Calculated properties

According to harmonic transition-state theory on optB88-vdW//rev-vdW-DF2, the surface reaction Al(C₂H₅)₂(ads) + TaI₅(ads) → Al(C₂H₅)₂I(ads) + TaI₄(ads) on Al-terminated Al₃Ta(110) (remark: the same calculation in rev-vdW-DF2 missed its lab check on barriers; a lower minimum lies just before the saddle; further bonds break past the saddle) has a log10 of the forward reaction rate per site in s⁻¹ at unit coverages and 200 °C of 13.0, a log10 of the forward reaction rate per site in s⁻¹ at unit coverages and 300 °C of 13.1 and a log10 of the forward reaction rate per site in s⁻¹ at unit coverages and 400 °C of 13.1.

According to rev-vdW-DF2, the reaction cyclo[C(CH(CH3)2)CHCC(CH3)(O)CHCH]* + O* → cyclo[C(CH(CH2)(CH3))CHCC(CH3)(O)CHCH]* + OH* on Ru(10-15) (remark: this method missed its lab check) has a reaction barrier referenced to the separately adsorbed reactants of 1.39 eV.

According to PBEsol, N interstitial at the asymmetric Σ75 (3 4̄ 0)/(2 1̄1 10) grain boundary in bcc Mo (52.2°) (site ranked 1 of 147 from the most stable by a learned potential, 0.67 solute atoms per nm²) (remark: not checked against measurements) has a solute energy relative to that at its most favourable site in bulk Mo (negative values indicate a segregation tendency) of -2.12 eV.

At the r2SCAN ΔSCF on r2SCAN+rVV10 geometries level, a C atom (in C12H31MoN4; bonded to 3 H and N; one of 4 alike) of the adsorbed product of the step O-H* + Mo(NtBu)2(NMe2)2 → O-Mo(NtBu)(NHtBu)(NMe2)2* on hydroxylated α-cristobalite SiO₂(101) (single silanols, 4.9 OH/nm²) (coverage 0.61 per nm²) (remark: its lab check passed, but had no case like this; the product may have lower forms) shows a C 1s core ionization energy (relative to the vacuum level of the surface with no adsorbate, calibrated using one experimental peak) of 290.64 eV.